DFT results

Task: estimate the ωB97M-V//ωB97X-D3(BJ) result for the gas-phase dissociative electron attachment e⁻ + HfMe(OMe) → Hf(OMe) + CH3⁻ (remark: not checked against measurements).
Answer: thermochemical threshold E_th(0 K) 2.88 eV

Task: estimate the DD-PBE0 on HSE06 geometries result for Ga substituting for Al (Ga_Al) in alpha-Al2O3 (charge -1, spin 1/2, about C3 symmetry, nucleus: Al with 6 O at 1.81 to 1.99 Å, 3.67 Å from the atom with the most spin, mean of 3 alike) (remark: this charge is never the stable one; the isotropic part lacks core polarization).
Answer: a_iso(²⁷Al) 7.86 MHz and ²⁷Al anisotropic hyperfine constant b (A∥ = a + 2b) 0.40 MHz

Q: What does PBEsol on rescaled r2SCAN geometries give for a freestanding 1.14-nm-thick (100)-oriented thin film of Rh (Fm-3m, No. 225) (6 layers of atoms, upper face decorated with ordered nitrogen adatoms at an areal density of 6.9 nm⁻²) (remark: not checked against measurements)?
A: The surface binding energy per adsorbed N atom with respect to ½ N2 (negative if favourable, not ZPE-corrected) is -0.81 eV.

Q: What does r2SCAN+rVV10 give for H2 adsorbed on methylated amorphous SiO2 (a model of SiOCH), with 2.8 Si-CH3 and 1.4 OH per nm², carrying the product of O-H* + Ru(PhEt)(Et-chd) → O-Ru(PhEt)(Et-chd·H)* (1.45 nm² supercell) (remark: one patch of a glass that a learned potential made; the slab may have a lower form)?
A: The shift in the slab cell's dipole moment caused by adsorption (positive end towards vacuum counted as positive) is 0.01 e Å, the ΔE_ZPE of adsorption is 0.03 eV and the harmonic adsorption entropy at 250 °C and 1 bar is -52 J/(mol K).

Q: What does rev-vdW-DF2//r2SCAN+rVV10 give for the reaction In(acac)2* + F* + Sn(acac)2(g) → In(acac)3* + SnF(acac)(g) at a top In atom (originally bonded to 6 F) on InF3(01-12) surface (1.17 nm² surface cell) (remark: not checked against measurements; a state may be metastable; crowded by its periodic images)?
A: The ligand-uptake reaction energy is 0.78 eV.

Q: What does r2SCAN with HSE06 band edges give for Cr substituting for Si (Cr_Si) in α-Si3N4 (at the 6c position, 4 × N at ⟨d⟩ = 1.74 Å, Δμ = 0 for every species exchanged, relative to its elemental phase) (remark: not checked against measurements)?
A: The defect formation energy at mid-gap is 2.54 eV and the preferred defect charge q with the electron chemical potential at mid-gap is 0.00 e.

Q: What does ωB97X-D3(BJ) give for gaseous AlCl2(OH2)⁺ (singlet, cation of: aquadichloroaluminium)?
A: The ZPVE is 0.798 eV, the minimum harmonic frequency ω_min is 147 cm-1 and the max. harmonic vib. freq. is 3804 cm-1.

Q: What does r2SCAN+rVV10 give for a free-standing HfO2 slab (parent phase: monoclinic P21/c, orientation: (001), cation layers: 6) (both in-plane lattice parameters strained by -1.5%, bare faces) (remark: not checked against measurements)?
A: The surface formation energy (mean of both faces, relative to the equally strained crystal) is 1.97 J/m^2, the total energy referenced to the zero-strain bulk monoclinic phase (space group P21/c) is 545.7 meV per cation, the excess energy of the equally strained parent bulk over the zero-strain bulk monoclinic polymorph (P21/c) is 22.7 meV per cation and the abs. face-to-face vacuum-level offset is 0.00 eV.

Q: What does ωB97X-D3(BJ) give for the encounter complex for gas-phase conversion of WOF4 and Al(CH3)3 into WO(CH3)F3 and Al(CH3)2F by ligand exchange (spin singlet)?
A: The relative entropy at 298 K and 1 bar (vs. separated reactants) is -142.6 J/(mol K), the d(O–Al) of the additional bond between the reactants is 2.23 Å, the MBO of the extra O–Al bond between the two reactants is 0.21 and the sum of Hirshfeld atomic charges Σq over the fragment from reactant 1 is 0.19 e.

Task: estimate the r²SCAN result for a Zn atom (with a share of the trapped electrons; neighbours O at 1.98, 2.06 and 2.15 Å; nearest metal Zn at 2.44 Å; 1.75 Å from the defect) at an O vacancy holding one H (charge -1; as H on metal; the missing O was bonded to 4 Zn; nearest metals Zn at 1.3 Å, Zn at 1.7 Å, Zn at 1.7 Å, Zn at 2.8 Å and In at 3.3 Å) in amorphous In-Zn oxide (In:Zn = 1:3) (remark: a learned potential made the glass; it may ionize in a larger cell; metals trap two of the electrons, and in HSE06 such forms are almost never as stable as charge +1; includes a lasting rearrangement of the glass).
Answer: gain ΔN_s in sphere-integrated s-state occupation, referenced to the same atom in the defect-free system 0.09

Task: estimate the r2SCAN+rVV10 result for a single adsorbed Mo atom on Mo(110) surface-alloyed with W to 25% of the top layer (remark: not checked against measurements; the added element's arrangement is assumed).
Answer: surface migration energy by the hopping mechanism, easiest direction 0.661 eV

Q: What does RPBE + a Boltzmann size-effect model give for SrAg2Ge2 (I4/mmm, No. 139) (monocrystalline, zero surface specularity, mean over crystallographic orientations) (remark: not checked against measurements; its bulk resistivity comes from a calculation that missed its lab check)?
A: The resistivity at 295 K for a film thickness of 5 nm is 32.8 micro-ohm cm, the resistivity at 295 K for a film thickness of 10 nm is 24.8 micro-ohm cm, the resistivity at 295 K for a film thickness of 20 nm is 20.4 micro-ohm cm and the resistivity at 295 K for a film thickness of 50 nm is 17.8 micro-ohm cm.

Q: What does HSE06 on r2SCAN geometries give for an In atom (neighbours O at 2.10, 2.17, 2.24, 2.24, 2.25 and 2.40 Å; nearest metal Ga at 3.06 Å; 4.6 Å from the defect) at an O vacancy (charge +1; the missing O was bonded to 3 In and 1 Ga; nearest metals Ga at 1.8 Å, In at 2.3 Å, In at 2.6 Å, In at 2.7 Å and In at 3.7 Å) in amorphous indium gallium zinc oxide with an atomic ratio of In:Ga:Zn = 3:2:1 (remark: not checked against measurements; a learned potential made the glass; this method's Ga and In couplings were 30 to 70% too small in two measured radicals; the isotropic part lacks core polarization; this form is never the stable one in HSE06)?
A: The A_iso(¹¹⁵In) is 95.0 MHz, the smallest-magnitude principal value of the ¹¹⁵In hyperfine tensor is 94.0 MHz, the second-strongest principal hyperfine coupling to the indium-115 nucleus is 94.0 MHz and the ¹¹⁵In hyperfine coupling tensor principal component (largest in magnitude) is 99.0 MHz.

Task: estimate the rev-vdW-DF2 on r2SCAN+rVV10 geometries result for one HF molecule in methylated silica glass (SiCOH) with three Si atoms for every two methyl groups (simulation cell Si27C18O45H54) (lowest-energy solute site in one amorphous cell, centred 2.37 Å from the nearest atom of the solute-free host, minimum solute–host separation r(H–O) = 1.61 Å) (remark: not checked against measurements; the glass is a bond-switching model).
Answer: binding energy of the dissolved species in the host (free gas as zero, negative if bound) -0.56 eV

Q: What does r2SCAN+rVV10 give for perovskite SrTiO3:Y,Al (2 Y_Sr + 2 Al_Ti per 8 f.u.) (single stress-free SQS cell, P1) (remark: not checked against measurements)?
A: The mean distance between aluminum and its coordinating neighbours is 1.921 Å, the shortest Al bond length is 1.904 Å, the CN_eff(Al) is 6, the greatest distance of any Al atom from its ideal site is 0.05 Å and the greatest distance of any O atom from its ideal site is 0.53 Å.

Q: What does DD-PBE0 on r2SCAN+rVV10 geometries give for Sr5Ti4O13 in the Ruddlesden-Popper structure ((001) film at -1% biaxial strain, space group Ccce) (remark: not checked against measurements)?
A: The calculated bandgap is 3.47 eV.

Task: estimate the HSE06 ΔSCF on r2SCAN geometries result for an O atom (of a hydroxyl; neighbours Ga at 1.91 Å (which has 5 O), In at 2.32 Å (6 O); H at 0.973 Å; 0.97 Å from the defect) at interstitial H (charge +1; as a hydroxyl; nearest metals Ga at 2.4 Å, In at 2.7 Å, Ga at 2.8 Å, Ga at 3.0 Å and In at 3.2 Å) in In-Ga-O in the amorphous phase (In:Ga at. ratio 2:1) (remark: a learned potential made the glass; without the cell's charged background, about 0.2 eV higher per unit of positive charge).
Answer: oxygen 1s core-level binding energy minus its mean value in the film without defects 1.20 eV

Task: estimate the HSE06 on r2SCAN geometries result for a Zn atom (neighbours O at 1.92, 1.96, 2.04 and 2.21 Å; nearest metal Zn at 2.87 Å; 3.07 Å from the defect) at an O vacancy (charge +2; the missing O was bonded to 2 In and 2 Zn; nearest metals Zn at 2.3 Å, Zn at 3.1 Å, In at 3.1 Å and In at 3.2 Å) in low-density a-InGaZnO4 (ρ = 5.24 g/cm³) (remark: such values missed their lab check; a learned potential made the glass).
Answer: ⁶⁷Zn NMR quadrupolar coupling parameter C_Q -26.9 MHz and asymmetry parameter of the nuclear quadrupole interaction 0.23

Task: estimate the RPBE ΔSCF on r2SCAN+rVV10 geometries result for a surface Ru atom (bonded to 9 Ru, and to O and C of the adsorbate; 1.2 Å below the adsorbate-free surface's top heavy atom; one of 2 alike) beside reacted RuCpEt(CO)2 (split into C7H5O2Ru (on Ru) and C2H5 (on Ru)) on (2×2)-O/Ru(0001) (0.25 ML, hcp hollow) (surface concentration Γ = 0.99 nm⁻²) (remark: its lab check passed, but had no case like this; other products may be lower).
Answer: Ru 3d5/2 binding energy (referenced to the Fermi level, calibrated to one measured line) 279.80 eV and binding energy offset of the ruthenium 3d5/2 photoemission peak from the substrate's own peak -0.19 eV

Q: What does r2SCAN+rVV10 give for one Ni atom on free-standing monolayer 1T-HfSe2 with one Se vacancy in the upper face (where it lands from above, in a periodic sheet of 47 atoms)?
A: The absolute HOMO level on the vacuum scale, atom side is -5.95 eV and the LUMO energy relative to the vacuum level on the atom's side is -4.84 eV.

Task: estimate the r2SCAN + Landauer transport result for the (21-33) twin boundary in WC-type WC (remark: this method missed its lab check on pure metals' clean boundaries).
Answer: area-normalized resistance 5.84 fΩ m², mean electron reflectivity 61.2 % and G/A (Landauer) 0.1048 ×10¹⁵ S/m²

Task: estimate the HSE06-D3//r2SCAN+rVV10 result for Ta(NtBu)(NEt2)3 adsorbed on Si(111), with one H on each top Si atom (coverage 0.65 per nm², intact) (remark: not checked against measurements).
Answer: adsorption energy, negative when adsorption is favourable -0.95 eV

Task: estimate the transition-state theory on r2SCAN+rVV10 result for methoxo(methyl)bis(methylcyclopentadienyl)hafnium adsorbed on a full inhibitor layer of bis(dimethylamino)dimethylsilane (bound by SiMe2(NMe2)2 → SiC4H12N* + C2H6N*; 1.3 per nm²), less one molecule per cell, on bare W(110) surface (cell footprint 1.48 nm², gas pressure set to 10 Pa) (remark: not checked against measurements; with estimated vibrations).
Answer: log10 of the equilibrium fractional coverage by the intact molecule at 250 °C, ignoring reactions 0.0

Q: What does PBEsol + defect scattering theory give for antisite Si on the Ti sublattice (Si_Ti) in Ti5Si3 (P63/mcm, No. 193) (Ti 6g site) (remark: not checked against measurements; only the initial slope, as a whole at.% may add far less)?
A: The Δρ_0,avg/c in the dilute limit is 62.9 μΩ cm per at.%.

Task: estimate the a mean-field microkinetic model on optB88-vdW//rev-vdW-DF2 (worse than guessing on published processes) result for thermal ALD of iridium films on Ir(111) from IrH(CO)4, with H2O2 as the second reactant (doses: 10 Pa for 2 s then 100 Pa for 10 s, with 5 s purges) (remark: this model missed its lab check; the model has no sink for the precursor's carbon, so any that stays limits growth; unlimited, CVD-like growth from an endless supply of gas).
Answer: net Ir GPC at 100 °C 8.0 atoms/nm², net Ir GPC at 200 °C 3100 atoms/nm² and net Ir GPC at 300 °C 130000 atoms/nm²

Q: What does ωB97M-V/SMD//B3LYP-D4 give for acid hydrolysis of the Zr–O bond in the ZrO2 cluster model Zr(OH)2F-OZr(OH)3 by aqueous H3O⁺ (with 3 extra water molecules treated explicitly, 1 mol L⁻¹ etchant, via hydrolysis) (remark: this method missed its lab check; the change with temperature is unreliable; the metal has fewer neighbors than in many solids, so may react far more easily than its film; the metal may hold too few waters; ωB97M-V's barriers on metals are below measured ones; forms with a further bridge, which can be much lower, were left out)?
A: The activation free energy at 80 °C (largest rise from the reactants or any earlier minimum) is 62.6 kJ mol⁻¹, the log₁₀(k_TST/s⁻¹) per bond (80 °C, [etchant] = 1 M) is 3.6, the activation free energy at 160 °C (largest rise from the reactants or any earlier minimum) is 65.2 kJ mol⁻¹ and the log₁₀(k_TST/s⁻¹) per bond (160 °C, [etchant] = 1 M) is 5.1.

Task: estimate the DD-PBE0 on HSE06 geometries result for N on O's site in MgO (Fm-3m) (charge 0, spin 1/2, about D3d symmetry, nucleus: O with 6 Mg at 2.10 Å, 5.94 Å from the atom with the most spin, mean of 6 alike).
Answer: ¹⁷O isotropic hyperfine coupling constant -0.21 MHz, ¹⁷O dipolar hyperfine coupling T (A∥ = a_iso + 2T) -0.19 MHz, oxygen-17 quadrupole coupling constant (QCC) -0.04 MHz and site spin magnetisation (Voronoi-cell integration) 0.001 electrons

Task: estimate the r²SCAN result for a Ga atom (bonded to 5 O; 3.81 Å from the defect) at interstitial H (charge -1; as H on metal; nearest metals Ga at 1.6 Å, Ga at 2.4 Å, Ga at 2.9 Å, Ga at 3.0 Å and Zn at 3.1 Å) in Ga-Zn-O in the amorphous phase (Ga:Zn at. ratio 5:1) (remark: such values missed their lab check; a learned potential made the glass; usually not the lowest form at this charge).
Answer: ⁷¹Ga C_Q 25.7 MHz and asymmetry parameter of the nuclear quadrupole interaction 0.37

Task: estimate the detailed balance with unit sticking on RPBE//rev-vdW-DF2 result for adsorbed NO on Al-terminated Al3Ti(110) (remark: the same calculation in rev-vdW-DF2 missed its lab check on binding energies).
Answer: log10 of the desorption rate constant in s⁻¹ at 200 °C -3.9, log10 of the desorption rate constant in s⁻¹ at 300 °C -0.3 and log10 of the desorption rate constant in s⁻¹ at 400 °C 2.3

Q: What does r²SCAN give for an O vacancy with added 2 F near the interface of amorphous Al2O3 on amorphous InGaZn4O7 (2.2 Å into the amorphous InGaZn4O7 from interface 1) (remark: one site in one model; a lower structure may be missing; not checked against measurements)?
A: The E_b relative to 2 free F atoms (positive if bound), E_F at the VBM of a-InGaZn4O7 is 7.53 eV and the E_B (positive = exothermic binding) from 2 atomic F, midgap E_F in a-InGaZn4O7 is 8.85 eV.

Task: estimate the harmonic transition-state theory on r2SCAN+rVV10//rev-vdW-DF2 result for SiH3 transfer from adsorbed cyclo[C(CH2CH3)(SiH3)CHCHCHCH] to the Ru/Si-terminated (110) surface of CsCl-type RuSi to leave adsorbed EtCp (remark: the same calculation in rev-vdW-DF2 missed its lab check on barriers; it probably has a faster way to split).
Answer: log10 of the rate constant of the forward reaction in s⁻¹ at 200 °C 2.2, log10 of the rate constant of the forward reaction in s⁻¹ at 300 °C 4.4, log10 of the rate constant of the forward reaction in s⁻¹ at 400 °C 6.0, log10 k_b (s⁻¹ per site, unit coverages) at 300 °C 3.7 and base-10 logarithm of the reactive sticking coefficient at 300 °C 0.0

Task: estimate the ωB97M(2)//PBE0-D3(BJ) result for the gas-phase reaction Ge(OSiMe3)4 → Ge(OSiMe3)3 + OSiMe3 (remark: not checked against measurements).
Answer: bond dissociation enthalpy at 298 K 475.9 kJ mol⁻¹